Simulation summary

With NEVPT2, we obtain for ordered Cd0.5Zn0.5Te [I-42d, No. 122] an energy of Co²⁺'s ⁴T1(F) band of 0.661 eV and an energy of Co²⁺'s ⁴T1(P) band of 2.24 eV.
With NEVPT2, we obtain for Mg1 S3 Zn2 [Fdd2, No. 43] an energy of Co²⁺'s ⁴T1(F) band of 0.831 eV and an energy of Co²⁺'s ⁴T1(P) band of 2.35 eV.
Calculations on Mg3ZnS4 [P-43m] with NEVPT2 yield an energy of Co²⁺'s ⁴T1(F) band of 0.788 eV and an energy of Co²⁺'s ⁴T1(P) band of 2.33 eV.
Calculations on Mg2 Te3 Zn1 [Cc, No. 9] with NEVPT2 yield an energy of Co²⁺'s ⁴T1(F) band of 0.683 eV and an energy of Co²⁺'s ⁴T1(P) band of 2.27 eV.
With NEVPT2, we obtain for ordered Mg0.5Cd0.5Te [P-4m2, No. 115] an energy of Co²⁺'s ⁴T1(F) band of 0.631 eV and an energy of Co²⁺'s ⁴T1(P) band of 2.24 eV.
With NEVPT2, we obtain for ordered Mg0.75Zn0.25Se [P-43m, No. 215] an energy of Co²⁺'s ⁴T1(F) band of 0.742 eV and an energy of Co²⁺'s ⁴T1(P) band of 2.30 eV.
Calculations on Cd2 S1 Se2 Zn1 [Cmc21, No. 36] with NEVPT2 yield an energy of Co²⁺'s ⁴T1(F) band of 0.747 eV and an energy of Co²⁺'s ⁴T1(P) band of 2.29 eV.
Calculations on CdI2 [I-42d] with NEVPT2 yield an energy of Co²⁺'s ⁴T1(F) band of 0.611 eV and an energy of Co²⁺'s ⁴T1(P) band of 2.23 eV.
With NEVPT2, we obtain for Cd1 Mg2 Se3 [Cc, No. 9] (ion: Co2+, site: Cd) an energy of Co²⁺'s ⁴T1(F) band of 0.694 eV and an energy of Co²⁺'s ⁴T1(P) band of 2.28 eV.
Calculations on Zn2AlO2N [Cmc21] with NEVPT2 yield an energy of Co²⁺'s ⁴T1(F) band of 0.855 eV and an energy of Co²⁺'s ⁴T1(P) band of 2.41 eV.
Calculations on BeCdSn2P4 [I-4] with NEVPT2 yield an energy of Co²⁺'s ⁴T1(F) band of 1.047 eV and an energy of Co²⁺'s ⁴T1(P) band of 2.43 eV.
With NEVPT2, we obtain for zinc-blende ZnS [F-43m] an energy of Co²⁺'s ⁴T1(F) band of 0.857 eV and an energy of Co²⁺'s ⁴T1(P) band of 2.37 eV.
With NEVPT2, we obtain for Cd1 Hg1 I1 P1 [Pmma, No. 51] an energy of Co²⁺'s ⁴T1(F) band of 0.559 eV and an energy of Co²⁺'s ⁴T1(P) band of 2.20 eV.
With NEVPT2, we obtain for ordered MgTe0.75S0.25 [Pmm2, No. 25] an energy of Co²⁺'s ⁴T1(F) band of 0.681 eV and an energy of Co²⁺'s ⁴T1(P) band of 2.26 eV.